Calculated properties

## interstitial N solute at the (131) twin grain boundary in C54-type TiSi2, 1.37 solute atoms per square nanometre, a-axis shortest, c-axis longest
DFT (PBEsol) results
remark: not checked against measurements
E_seg at the most stable site vs. the same site type in bulk TiSi2 (negative if bound): -1.08 eV